DFT results

When Pt$_{8}$PdNi$_{7}$ (C2/m, #12) (far pair) is calculated with r²SCAN+rVV10, the density of states within about 0.4 eV of the Fermi level is 0.986 states/eV per atom, the spin polarisation near the Fermi level is -52.28 %, the net spin moment of the cell is 19.68 μB and the largest spin moment on one atom is 1.033 μB.

When In$_\text{Si}$ (next to 3 C) in Ge$_{2}$SiC (Pm, #6) (1 in 6) is calculated with GFN1-xTB (tight binding), the density of states within about 0.4 eV of the Fermi level is 0.182 states/eV per atom.

When Se$_\text{Te}^{0}$ (site 2 of 4) in GaIn$_{6}$Te$_{4}$Se$_{3}$ (Cm, #8) (42-atom cell, from the pure elements) is calculated with r2SCAN meta-GGA, the formation energy is -0.3 eV.

We ran r2SCAN meta-GGA on the (100) face of Sn$_{6}$Cu$_{4}$AuCo (C2/m, #12) (18.7 Å film) and found that its mean distance to the nearest neighbour is 2.562 Å, its distance between the film's outermost nuclei is 17.76 Å and its shortest distance between two atoms is 2.476 Å.